[r²SCAN+U+rVV10] V₃SeBr₇ (Cm): calculated bandgap in the monolayer limit = 1.09 eV
[HSE06] LiRhCl4 (P2/m): calculated bandgap in the monolayer limit = 2.65 eV
[HSE06] Mg2Al2Se5 (P-3m1): calculated bandgap in the monolayer limit = 2.28 eV
[r²SCAN+rVV10] Nb₃WSe₈ (Cm): calculated bandgap in the monolayer limit = 0.00 eV, calculated single-layer bandgap for one spin direction = 0.45 eV
[HSE06] CuI (P-3m1): calculated bandgap in the monolayer limit = 3.38 eV
[r²SCAN+rVV10] LuCl₃ (R-3): calculated bandgap in the monolayer limit = 5.72 eV, calculated Eg,dir (monolayer) = 5.74 eV
[HSE06] CuP₄S₃Br (P-1): calculated bandgap in the monolayer limit = 2.95 eV
[HSE06] TiCl3 (C2/m): calculated bandgap in the monolayer limit = 2.70 eV
[HSE06] In₂S₃ (Cm): calculated bandgap in the monolayer limit = 2.26 eV
[HSE06] PbSnBrCl3 (Cmcm): calculated bandgap in the monolayer limit = 3.11 eV
[r²SCAN+U+rVV10] Ca₂MnO₃Cl (P4/nmm): calculated bandgap in the monolayer limit = 1.48 eV, calculated Eg,dir (monolayer) = 1.55 eV
[r²SCAN+rVV10] YCI (C2/m): calculated bandgap in the monolayer limit = 0.00 eV